Computed values

## Co1.5Cu0.5MnSn [Fm-3m], random alloy
r2SCAN meta-GGA results
energy of mixing: -5.4 meV/atom
Ω (regular solution model): -0.057 eV per shared site
spin magnetisation per atom: 1.37 μB per atom
crystal density: 8.88 g/cm³
volume in excess of the Vegard's law prediction: 1.1 %

## CaCl2·6H2O [P321], (10-10) surface, ending in H over ClH2
r2SCAN+rVV10 results
Δz of surface H (positive away from the slab center): -0.25 Å